First-principles data

Formula & System & Method & ∫(ρ↑ − ρ↓) dV over the atom's Voronoi cell [electrons] \\
\hline
diamond cubic silicon & complex of an interstitial Co atom and a Ge substitutional, charge +1, spin 1, about C2v symmetry, nucleus: Ge with 4 Si at 2.39 to 2.43 Å and 1 Co at 2.77 Å, part of the defect, 2.77 Å from the atom with the most spin & r²SCAN on HSE06 geometries & -0.006 \\